Computed values

compound, space group, case, theory, remark, result
isolated neutral B–Tc atom pair, -, "lowest-energy state found, zero impact parameter, as a function of c.m. collision energy", scalar-relativistic ωB97M-V, not checked against measurements, minimum approach distance at an energy of 1 eV 1.323 angstrom; minimum approach distance at an energy of 3 eV 1.273 angstrom; minimum approach distance at an energy of 10 eV 1.161 angstrom; minimum approach distance at an energy of 30 eV 1.003 angstrom; minimum approach distance at an energy of 100 eV 0.784 angstrom; minimum approach distance at an energy of 300 eV 0.578 angstrom
cleavage of the Ti–O bond of the titanium silicate cluster model Ti(OH)3-OSi(OH)3 by OH⁻ in water, -, "1 M etchant, +3 explicit H2O, hydrolytic cleavage", ωB97M-V/C-PCM//B3LYP-D4, "this method missed its lab check; the vibrations don't confirm a saddle; the metal has fewer neighbors than in many solids, so may react far more easily than its film; the metal may hold too few waters; ωB97M-V's barriers on metals are below measured ones; forms with a further bridge, which can be much lower, were left out", "maximum Gibbs energy rise from the reactants or any minimum to a later transition state at 25 °C 43.3 kJ mol⁻¹; log10 k (Eyring, per bond, k in s⁻¹, 25 °C, 1 M etchant) 5.2"
gas-phase reaction Ta(iPr)F4 → TaHF4 + propene, -, -, ωB97M(2)//PBE0-D3(BJ), not checked against measurements, Δ‡H at 298 K (one step) 136.6 kJ mol⁻¹
Ga2O3 in the amorphous phase, -, "Ga atom (neighbours O at 1.86, 1.89, 1.93, 1.96 and 2.00 Å; nearest metal Ga at 2.86 Å; 3.91 Å from the defect) at interstitial H (charge +1; as a hydroxyl; nearest metals Ga at 2.2 Å, Ga at 2.3 Å, Ga at 2.6 Å, Ga at 2.9 Å and Ga at 2.9 Å)", r2SCAN ΔSCF, "not checked against measurements; a learned potential made the glass; includes a lasting rearrangement of the glass; without the cell's charged background, about 0.2 eV higher per unit of positive charge", core-electron binding energy shift ΔCEBE of Ga 2p from the Ga mean in the defect-free film -0.15 eV
bare Cu(111), -, "reaction RuO4 → RuO4* (between the inhibitors) at a full inhibitor layer of butylphosphonic acid (bound by BuPO3H2 → PC4H10O3* + ½ H2; 5.4 per nm²), less one molecule per cell,, 1.48 nm² cell", optB88-vdW//r2SCAN+rVV10, "not checked against measurements; the inhibitors move aside, over an unknown barrier; the reference layer relaxed to a lower form; the top may be a constrained point on the way into the layer", transition-state energy referenced to the reactants at infinite separation -0.04 eV
"BO* + * → B* + O* on Al/Ir-terminated IrAl(110), with * a surface site", -, -, r2SCAN+rVV10//rev-vdW-DF2, the same calculation in rev-vdW-DF2 missed its lab check, forward activation barrier from the adsorbed reactant 1.84 eV
non-defect O atom near the interface of a-In3GaZn2O8 with an a-HfO2 overlayer, -, "2.0 Å into the amorphous HfO2 from interface 1, total charge +1, reaction: O-H → H on another O, sought towards the channel's middle", HISS + transition-state theory with a kT/h prefactor, "one path at one site in one model; a higher saddle may be missing; more than one step, with one saddle converged; the end differs between HSE06 and r2SCAN; not checked against measurements", log10(k_rev/s⁻¹) with zero-point energy correction at 125 °C 3.7; log10(k_rev/s⁻¹) with zero-point energy correction at 400 °C 7.7
CSi, P63mc, "C recoil, polytype 4H, site: one of the inequivalent positions, coordination: 4 Si, cell: 192 atoms at 0 K, recoil direction: [0.59 -1 0.41 -0.04], angle to bonded-neighbor direction: 34°, impact parameter: 0.4 Å to C lying 3.0 Å ahead", r2SCAN molecular dynamics, -, max. KE of any other atom (E_PKA = 29.7 eV) 4.3 eV
gas-phase reaction [AlMe2(NEt2)]2 → 2 AlMe2(NEt2), -, -, a collision-limit estimate on PBE0-D3(BJ), not checked against measurements, "maximum possible log10 k∞ at 200 °C, k∞ in s⁻¹ -3.3; maximum possible log10 k∞ at 300 °C, k∞ in s⁻¹ 0.9; maximum possible log10 k∞ at 400 °C, k∞ in s⁻¹ 3.7"
the gas-phase reaction Al(CH3O)I2 → AlHI2 + HCHO, -, -, transition-state theory on ωB97M(2)//PBE0-D3(BJ) with Lindemann falloff, the same calculation in ωB97M-V missed its lab check on main-group rates; the saddle lies below the separated products, log10 of the rate coefficient in s⁻¹ at 300 °C with N2 as bath gas at 100 Pa -4.1
Ce-alloyed polar Pca2₁ HfO2 with Ce on 6.25% of cation sites, -, "(001) film, -2% biaxial strain, one Hf30Ce2O64 SQS", HSE06 on r2SCAN+rVV10 geometries, not checked against measurements, calculated VBM–CBM gap (counting any defect levels) 4.15 eV
"Al2O3 (amorphous, 7.2 surface F per nm²)", -, "reaction F* + MoOCl4 → MoOFCl4* (bound by one of its O in the place of that F), in-plane cell area 1.11 nm²", HSE06-D3(BJ)//r2SCAN+rVV10, r2SCAN+rVV10 missed its lab check on barriers; includes a rearrangement of the surface; one patch of a glass that a learned potential made; the slab has a lower form, reaction barrier from the adsorbed state 1.22 eV